Computed values

At the r2SCAN+rVV10 level, a single Mo adatom at a close-packed step of fcc Co(100) (remark: the adatom is metastable, as it's lower once it enters or rearranges the surface) shows an energy at the step's foot relative to the terrace of -0.872 eV.